First-principles data

Crystal; Symmetry; Theory; Imaginary part of the interband dielectric function at 3 eV; Imaginary part of the interband dielectric function at 5 eV
tetragonal CaSnSe2; P4/mmm; r2SCAN+rVV10; 8.4; 7.7